Calculated properties

Q: What does PBEsol give for the (001) surface plane of Cr₂Pd₆Ni (Fmmm, no. 69) (thickness t = 11.6 Å) (remark: not the ground state)?
A: The work function is 4.90 eV.

Q: What does HSE06 give for a Zr_{Bi} center (6-fold site) in BiO₂ (C2/c, no. 15) (sublattice concentration 1/12) (remark: doubtful: it includes the strain energy of another functional's geometry)?
A: The substitution energy is -6.05 eV.

Task: estimate the HSE06 result for Na₅RuO₄ (C2/m, no. 12).
Answer: net moment 0.30 μB/atom

Task: estimate the SevenNet-0 (machine-learned potential) result for SmLu₃S₈ (P1, no. 1).
Answer: volume 19.7 Å³/atom

Task: estimate the HSE12 result for the (101̄0) surface plane of MgZn₂O₃ (P3̄m1, no. 164) (thickness t = 10.4 Å) (remark: doubtful: it includes the strain energy of another functional's geometry).
Answer: surface energy 2.53 J/m2

Task: estimate the MS0 result for Ce₂Pd₄CuGa₃ (P4̄m2, no. 115) (remark: doubtful: the cells may be in different spin or electronic states, so their differences needn't come from the stated change).
Answer: net moment 0.21 μB/atom

Q: What does r2SCAN+D4 give for a neutral V_{Cd} center (site 4 of 5) in Cd₅HgS₄Se₂ (P3m1, no. 156) (pure-element reservoirs, 36-atom supercell)?
A: The defect formation energy is 4.50 eV.

Task: estimate the PBEsol result for LaYInGa (F4̄3m, no. 216).
Answer: bulk modulus 62 GPa

Task: estimate the PBEsol result for Y₈Si₃Ge₅O₂₈ (P1, no. 1).
Answer: shear modulus (Hill average) 59.78 GPa, Young's modulus (Hill average) 157.9 GPa, highest zone-centre vibration of the computed cell 956.0 cm⁻¹, energy of mixing from Y2Ge2O7 and Y2Si2O7 in the P43212 structure 2.040 meV/atom, Poisson's ratio (Hill average) 0.320 and longitudinal speed of sound in a polycrystal 6.869 km/s

Task: estimate the r2SCAN result for layered perovskite Rb₂NiF₄.
Answer: computed widest gap near the Fermi level 3.290 eV and computed gap between filled and empty levels 3.290 eV

Task: estimate the HSEsol result for the (101̄0) surface plane of LiGaPb₂O₆ (P3̄1m, no. 162) (thickness t = 18.7 Å).
Answer: computed band gap 1.07 eV

Q: What does HSE06 give for a neutral V_{Ge} center (10-fold site) in HfTi₃Ge₂Si₆ (C2, no. 5) (36-atom supercell)?
A: The density of states within about 0.4 eV of the Fermi level is 0.328 states/eV per atom.